rev-vdW-DF2 gives CO₂ adsorbed on Ru(0001) with a precoverage of 5.9 CO nm⁻² (1.02 nm² cell) a shortest O-Ru distance (adsorbate O, surface Ru) of 2.15 angstrom, a shortest C-Ru distance (adsorbate C, surface Ru) of 2.06 angstrom and an adsorbate O–C bond length of 1.29 angstrom.